{"compound": "K2Fe4Cm2O11", "space_group": "Cmmm", "method": "r2SCAN+U", "field gradient Vzz (K) [×10²¹ V/m²]": 1.96, "field gradient's asymmetry (K)": 0.38, "quadrupole coupling size (K) [MHz]": 2.86, "highest NQR line (K) [MHz]": 1.46}
{"compound": "SrAuIn", "space_group": "Pnma", "method": "r2SCAN", "field gradient Vzz (Sr) [×10²¹ V/m²]": 3.08, "field gradient's asymmetry (Sr)": 0.06, "quadrupole coupling size (Sr) [MHz]": 22.7, "highest NQR line (Sr) [MHz]": 3.79, "field gradient Vzz (In) [×10²¹ V/m²]": 5.67, "field gradient's asymmetry (In)": 0.99}
{"compound": "RuZnSb6", "space_group": "C2/m", "method": "r2SCAN+rVV10", "field gradient Vzz (Ru) [×10²¹ V/m²]": 2.28, "field gradient's asymmetry (Ru)": 0.39, "quadrupole coupling size (Ru) [MHz]": 25.3, "highest NQR line (Ru) [MHz]": 7.38, "field gradient Vzz (Zn) [×10²¹ V/m²]": 0.93, "field gradient's asymmetry (Zn)": 0.47}
{"compound": "Ta3W2Ru", "space_group": "P4/mmm", "method": "r2SCAN", "field gradient Vzz (W) [×10²¹ V/m²]": 9.35, "field gradient's asymmetry (W)": 0.00, "field gradient Vzz (Ru) [×10²¹ V/m²]": -5.85, "field gradient's asymmetry (Ru)": 0.00, "quadrupole coupling size (Ru) [MHz]": 65.1, "highest NQR line (Ru) [MHz]": 19.5}